First-principles data

| Crystal | Space group | Case | Functional | Remark | Substitution energy [eV] |
|---|---|---|---|---|---|
| Au$_{2}$SnBi | P$\bar{6}$m2 | lead dopant on a bismuth site, 1 in every 8 substituted | PET-OMat-S (machine-learned potential) | - | -0.14 |
| ZrSc$_{3}$N$_{4}$ | Pm$\bar{3}$m | phosphorus dopant on a nitrogen site (next to 6 Sc), 1 in every 16 substituted | rVV10 | doubtful: it includes the strain energy of another functional's geometry | 3.13 |